{"formula": "initially bare α-quartz SiO2(0001), closed by siloxane bridges, after replacing 0.7 O per nm² by S", "case": "1.44 nm² cell", "xc": "HSE06//r2SCAN+rVV10", "highest occupied state of the slab's upper half relative to the vacuum level [eV]": -8.10, "LUMO energy of the top half of the slab with respect to the vacuum level [eV]": -1.31}
{"formula": "a single Zn adatom at an A step (with a square microfacet) of Ru(0001)", "xc": "DFT-PBEsol", "remark": "the same calculation in r2SCAN+rVV10 missed its lab check on barriers", "upper-terrace diffusion barrier (hopping) [eV]": 0.096, "E_d for hopping along the lower side of the step edge [eV]": 0.484, "E_hop for descent over the step (from the upper edge) [eV]": 0.204, "excess energy of the hop-down transition state over the terrace-hop transition state [eV]": 0.221}
{"formula": "amorphous Ti35Al15N50 with one added Zr atom", "case": "relaxed from the largest voids, site-averaged", "xc": "RPBE on r2SCAN geometries", "remark": "not checked against measurements; a learned potential made the glass; an estimate, as the glass settled further at some sites; the glass settled further at some sites", "solution energy referenced to bulk Zr [eV]": -0.98}
{"formula": "zirconium nitride", "sg": "#225", "case": "random substitution of nitrogen by sulfur, 24% of N sites, equivalent to 12.0 per 100 total lattice sites", "xc": "DFT-PBEsol", "mass density [g/cc]": 6.92, "volume change relative to the perfect crystal with the same number of lattice sites (uncertainty at least 0.5 percentage points) [%]": 11.2}
{"formula": "tantalum disilicide", "sg": "#180", "case": "freestanding 0.78-nm-thick (10-11)-oriented thin film, 20-layer slab, Si-terminated on both sides, outermost Si–Si interlayer spacing 0.67 Å before relaxation, transport along [1-210] at 300 K", "xc": "PBEsol on rescaled r2SCAN geometries", "remark": "not checked against measurements", "width-normalized ballistic conductance [G₀/nm]": 1.87, "ballistic conductance per unit cross-sectional area [×10¹⁵ S/m²]": 0.186, "specific ballistic conductance (G/A) divided by its bulk value": 0.498, "conductivity relative to bulk at the same constant relaxation time": 0.216}
{"formula": "Ir_1 on Mo(100)", "xc": "DFT-PBEsol", "minimum adatom–Mo distance at the TS of the lowest-barrier hop [Å]": 2.35, "height h at the TS of the most favorable hop, above the top atom of the clean surface [Å]": 1.94, "Bader charge at the transition state for the most favourable hop [e]": -0.74, "magnitude of the adatom's Hirshfeld magnetic moment (spin only) at the easiest hop's transition state [μB]": 0.00}
{"formula": "LiRh3", "sg": "Imm2", "case": "(111) top surface, current in that plane and perpendicular to [10-1], single crystal with fully diffuse surfaces", "xc": "r2SCAN + a Boltzmann size-effect model", "remark": "not checked against measurements; its bulk resistivity comes from a calculation that missed its lab check", "295 K resistivity of a square nanowire, 5 nm × 5 nm cross-section [micro-ohm cm]": 35.6, "295 K resistivity of a square nanowire, 10 nm × 10 nm cross-section [micro-ohm cm]": 26.6, "295 K resistivity of a square nanowire, 20 nm × 20 nm cross-section [micro-ohm cm]": 22.1}
{"formula": "amorphous phase of In-Ga-Zn-O with 1:4:1 cation stoichiometry", "case": "Ga atom (bonded to 5 O at 1.86 to 2.06 Å), quenched sample no. 6, free of defects", "xc": "LAK on r2SCAN geometries", "remark": "such values missed their lab check; a learned potential made the glass", "quadrupole interaction constant C_Q of the ⁷¹Ga nucleus [MHz]": -15.5}
{"formula": "alpha-aluminum fluoride", "sg": "#167", "case": "Ar at an interstitial site", "xc": "DFT-HSE06", "remark": "a lower state may be missing; the carriers may be the host's own; a charge may not be stable; this method missed its lab check on levels", "free-to-bound emission linewidth at 300 K (electron capture in charge state +1) [eV]": 0.95}
{"formula": "*PtHF5 → *PtF5 + *H over Pt(111)", "xc": "harmonic transition-state theory on r2SCAN+rVV10//rev-vdW-DF2", "remark": "the same calculation in rev-vdW-DF2 missed its lab check on barriers; the path may rise further; only an estimate, as no saddle converged; further bonds break past the saddle", "base-10 logarithm of the forward reaction rate constant in s⁻¹ at 200 °C": 2.0, "base-10 logarithm of the forward reaction rate constant in s⁻¹ at 300 °C": 3.8, "base-10 logarithm of the forward reaction rate constant in s⁻¹ at 400 °C": 5.1, "common logarithm of the rate constant of the back reaction in s⁻¹ per site, at 300 °C and unit coverages": 0.5}
{"formula": "clean GaAs(110) surface with an adsorbed Nb_6 cluster", "case": "lowest-energy isomer identified, without surface reaction", "xc": "HSE06+D3(BJ)//r2SCAN+rVV10", "remark": "the same calculation in r2SCAN+rVV10 missed its lab check; an atom lies within the surface; a larger cell may hold a lower, longer shape; rests on an intact structure that is metastable against reacting with the surface", "E_b/n relative to isolated adatoms (positive = attractive) [eV]": 1.08, "E_b = (E_slab + n E_atom − E_cluster/slab)/n [eV]": 5.51, "binding energy relative to separate adsorbed clusters of 4 and 2 atoms (positive if bound) [eV]": 2.30}
{"formula": "polar Pca2_1 HfO2(001) slab between the (110) faces of two tungsten electrodes shorted together", "case": "8 cation planes thick, bcc W strained to fit the film, abrupt single-domain model, polarization counted from cubic fluorite, with 1 O added for each outermost cation at its top interface, polarized away from the top interface", "xc": "TASK on r2SCAN+rVV10 geometries", "remark": "the same calculation in HSE06 missed its lab check", "electron injection barrier at the electrode from which the polarization points away [eV]": 2.72, "n-type Schottky barrier with polarisation pointing towards the interface [eV]": 2.83, "hole injection barrier at the electrode from which the polarization points away [eV]": 3.13, "depth of the valence-band maximum below the electrode Fermi level (P toward the interface) [eV]": 3.01}
{"formula": "(31-41) twin-matrix interface in HCP hafnium", "xc": "PBEsol+SOC + Landauer transport", "remark": "the same calculation in r2SCAN missed its lab check", "areal resistance [fΩ m²]": 2.86, "average reflection probability R [%]": 59.1, "G/A (Landauer) [×10¹⁵ S/m²]": 0.2065}
{"formula": "bare MgO(100)", "case": "ordered monolayer of the alcohol C8H18O (R-OH → RO* + H*, R = octyl, H* on a surface anion), 4.55 molecules per nm², 2 per cell", "xc": "r2SCAN+rVV10 on rev-vdW-DF2 geometries", "remark": "not checked against measurements; protons moved, so the layer isn't quite the equation's product", "reaction energy per molecule relative to the uncoated surface and gas-phase molecules (negative = favorable) [eV]": -1.47}
{"formula": "non-crystalline Ga-Zn oxide of metal composition Ga:Zn = 1:1", "case": "O atom (bonded to 2 Ga and 1 Zn; 3.30 Å from the defect) at interstitial H (charge +1; as a hydroxyl; nearest metals Zn at 2.3 Å, Ga at 2.3 Å, Zn at 2.4 Å, Ga at 2.6 Å and Ga at 2.6 Å)", "xc": "DFT-r2SCAN", "remark": "such values missed their lab check; a learned potential made the glass", "C_Q (e²qQ/h) of ¹⁷O [MHz]": 3.97, "quadrupolar asymmetry": 0.59}
{"formula": "the gas-phase reaction CH2CNCCH → CHCNC + CH2", "xc": "r2SCAN-D4//PBE0-D3(BJ)", "remark": "not checked against measurements", "Δ_rH(298 K) [kJ/mol]": 400.2}
{"formula": "precursor complex in the gas-phase ligand metathesis of Al(C2H5)(CH3)2 with Zn(C2H5)2 giving Al(C2H5)2(CH3) and Zn(C2H5)(CH3)", "case": "S = 0", "xc": "ωB97X-D3(BJ)", "ΔS with respect to the free reactants at 298 K and 1 bar [J/(mol K)]": -193.5, "Hirshfeld charge of the first reactant fragment [e]": -0.17}
{"formula": "*CH3C(O)O → *CH2C(O)O + *H over Ir(100)", "xc": "r2SCAN+rVV10//rev-vdW-DF2", "remark": "not checked against measurements", "energy change of the surface reaction, each species adsorbed on its own [eV]": -0.29}
{"formula": "decomposition of chemisorbed or physisorbed SiCl2I to surface-bound SiCl2 and I on Si/Ti-terminated Ti5Si3(0001)", "xc": "optB88-vdW//rev-vdW-DF2", "remark": "not checked against measurements; the program warned about an electronic state", "energy change of the surface reaction, each species adsorbed on its own [eV]": -1.48}
{"formula": "GaN with dual cation substitution by Ca (8.33%) and Si (8.33%) in the layered-hexagonal (h-BN-type) phase, layers held planar", "case": "on a wurtzite-phase (0001) template at -2% epitaxial strain, single quasirandom Ga40Ca4Si4N48 supercell", "xc": "r2SCAN+rVV10", "remark": "not checked against measurements", "total energy difference with respect to the wurtzite-phase film [meV per formula unit]": 633.2}
{"formula": "a single Sb adatom on monolayer MoSe2", "case": "unreacted with the surface", "xc": "rev-vdW-DF2", "remark": "the same calculation in r2SCAN+rVV10 missed its lab check", "E_b = E_slab + E_atom − E_slab+atom [eV]": 0.33}
{"formula": "titanium aluminum nitride TiAlN2", "sg": "#141", "case": "V_N–C complex", "xc": "RPBE on rescaled r2SCAN geometries", "remark": "not checked against measurements", "base-10 logarithm of the number of vacancies per host atom needed to bind half of the carbon atoms at 100 °C": -80.4, "base-10 logarithm of the number of vacancies per host atom needed to bind half of the carbon atoms at 400 °C": -44.6, "base-10 logarithm of the number of vacancies per host atom needed to bind half of the carbon atoms at 800 °C": -27.9}
{"formula": "the reaction AlCl3F* → AlCl3* + F* on Al-terminated D023-ZrAl3(110)", "xc": "harmonic transition-state theory on optB88-vdW//rev-vdW-DF2", "remark": "the same calculation in rev-vdW-DF2 missed its lab check on barriers", "base-10 logarithm of the forward reaction rate constant in s⁻¹ at 200 °C": 11.3, "base-10 logarithm of the forward reaction rate constant in s⁻¹ at 300 °C": 11.6, "base-10 logarithm of the forward reaction rate constant in s⁻¹ at 400 °C": 11.8, "common logarithm of the rate constant of the back reaction in s⁻¹ per site, at 300 °C and unit coverages": 9.4}
{"formula": "amorphous Ga-Zn oxide (Ga:Zn = 2:1)", "case": "Ga atom (bonded to 4 O; 2.96 Å from the defect) at interstitial H (charge -1; as H on metal; nearest metals Ga at 1.6 Å, Ga at 2.5 Å, Ga at 2.9 Å, Ga at 3.0 Å and Ga at 3.2 Å)", "xc": "DFT-r2SCAN", "remark": "not checked against measurements; a learned potential made the glass; usually not the lowest form at this charge; without the cell's charged background, about 0.2 eV higher per unit of positive charge; with the core hole its sign may differ", "Ga 1s binding energy shift in the initial-state approximation, relative to the Ga mean in the pristine film [eV]": 0.34, "initial-state Ga 1s core-level binding energy shift relative to the same atom in the defect-free structure [eV]": 0.03}